Computed values

Q: What does PBEsol give for Mg₄O₉Ta₂ in P6₃/m (remark: doubtful)?
A: The reciprocal of the direction-averaged inverse hole effective mass is 2.295 m₀.

Q: What does r2SCAN give for CHf₃Zr in Pm3̄m?
A: The bulk modulus B0 is 143 GPa.

Task: estimate the PBEsol result for Al₂ScSi₂ in P3̄m1.
Answer: E_f -0.3 eV atom⁻¹

Task: estimate the HSE06+D3 result for SSeZr in P2₁/m (under biaxial strain of +0.75% in the (100) plane).
Answer: mean atomic volume 25 Å3/atom